DFT-r2SCAN predicts that the superlattice intrinsic stacking fault on (111) in Cu3Pt (space group Pm-3m) (with a shift of 1/3[-1-12]) (remark: rough) has an expansion normal to the fault of -0.02 Å.
DFT-r2SCAN gives the (111) intrinsic stacking fault in a zinc-blende Ga0.5Al0.5Sb random alloy (local composition same as the bulk alloy (unsegregated)) an expansion normal to the fault of 0.034 Å.
DFT-r2SCAN gives the stacking fault with (110) as the fault plane in tungsten disilicide (space group I4/mmm) (R = 1/4[1-11], strain along the fault normal ε = +3%, incl. work against the constant normal stress) (remark: rough) an expansion normal to the fault of -0.02 Å.
DFT-r2SCAN predicts that the (110) antiphase boundary in nickel monoaluminide (space group Pm-3m) (displacement vector 1/2[1-11], after lateral sliding from the ideal structure, 2% in-plane biaxial compressive strain) (remark: rough) has an expansion normal to the fault of 0.09 Å.
DFT-r2SCAN gives the coherent twin boundary on (111) in AlSb (space group F-43m) (a rotation twin, with 2×10²⁰ free holes per cm³) an expansion normal to the fault of 0.023 Å.
DFT-r2SCAN predicts that the I1 stacking fault on (0001) in InP (space group P63mc) has an expansion normal to the fault of -0.009 Å and a step in an electron's potential energy across the fault (going towards the cation face) of -0.016 eV.
DFT-r2SCAN gives the (111) coherent twin boundary in zinc telluride (space group F-43m) (ortho-twin, ε∥ = −2% (biaxial)) an expansion normal to the fault of 0.012 Å and a step in an electron's potential energy across the fault (going towards the cation face) of -0.013 eV.
DFT-r2SCAN predicts that the prismatic SF lying in the (11-20) plane of indium(III) arsenide (space group P63mc) (1/2[1-101] translation across the fault plane) has an expansion normal to the fault of 0.29 Å.
DFT-r2SCAN predicts that the ISF lying in the (111) plane of silicon (space group Fd-3m) (biaxially compressed by 2% in the plane) has an expansion normal to the fault of 0.026 Å.
DFT-r2SCAN gives the (10-11) coherent twin boundary in rhenium (space group P63/mmc) (remark: rough) an expansion normal to the fault of 0.03 Å.
DFT-r2SCAN predicts that the shifted (110) antiphase boundary in cadmium telluride (space group F-43m) (translated along the interface relative to the ideal geometry) has an expansion normal to the fault of 0.322 Å.
DFT-r2SCAN gives the ISF lying in the (111) plane of carbon (space group Fd-3m) (at an electron carrier density ne of 10×10^20 cm^-3) an expansion normal to the fault of 0.054 Å.
DFT-r2SCAN predicts that the hexagonal stacking inclusion, four layers thick, on (111) in aluminum nitride (space group F-43m) (both boundaries taken together) has an expansion normal to the fault of -0.089 Å and a step in an electron's potential energy across the fault (going towards the cation face) of 1.005 eV.
DFT-r2SCAN gives the I2 intrinsic stacking fault on (0001) in a random hcp Ti0.917Al0.083 alloy (local composition same as the bulk alloy (unsegregated)) (remark: this method probably overstates the magnetism; rough) an expansion normal to the fault of 0.07 Å.
DFT-r2SCAN predicts that the 3-layer microtwin on (111) in beryllium telluride (space group F-43m) (both boundaries taken together) has an expansion normal to the fault of 0.039 Å and a step in an electron's potential energy across the fault (going towards the cation face) of -0.043 eV.
DFT-r2SCAN predicts that the superlattice extrinsic stacking fault (SESF) on (111) in trinickel silicide (space group Pm-3m) (displacement vector 1/3[-1-12] on each of two successive planes) (remark: rough) has an expansion normal to the fault of 0.00 Å.
DFT-r2SCAN predicts that the ISF lying in the (111) plane of elemental silver (space group Fm-3m) (εzz = −3% (z ∥ plane normal), enthalpy at the corresponding fixed σzz) (remark: rough) has an expansion normal to the fault of 0.02 Å.
DFT-r2SCAN predicts that the (111) coherent twin boundary in aluminum (space group Fm-3m) (3% tensile strain normal to the plane, including the work done against the constant normal stress) (remark: rough) has an expansion normal to the fault of 0.02 Å.
DFT-r2SCAN gives the intrinsic stacking fault on (111) in Au (space group Fm-3m) (remark: rough) an expansion normal to the fault of 0.04 Å.
DFT-r2SCAN predicts that the ISF lying in the (111) plane of gallium(III) phosphide (space group F-43m) (at an electron carrier density ne of 10×10^20 cm^-3) has an expansion normal to the fault of 0.016 Å.
DFT-r2SCAN gives the shifted (110) antiphase boundary in indium(III) antimonide (space group F-43m) (translated along the interface relative to the ideal geometry) an expansion normal to the fault of 0.427 Å.